rev-vdW-DF2 gives Al(N(CH3)2)3 adsorbed on Al/Sc-terminated Al3Sc(111) precovered with 5.4 I per nm² (in-plane cell area 2.03 nm²) (remark: the surface itself rearranges) a shortest bond from adsorbate N to surface Al of 2.07 Å, a longest Al-N bond length within the adsorbate of 1.93 Å and a longest C-N bond length within the adsorbate of 1.49 Å.

rev-vdW-DF2 gives N2 adsorbed on Al-terminated D023-ZrAl3(110) a shortest bond from adsorbate N to surface Al of 1.97 Å, a shortest bond from adsorbate N to surface Zr of 2.25 Å and a N-N bond length within the adsorbate of 1.44 Å.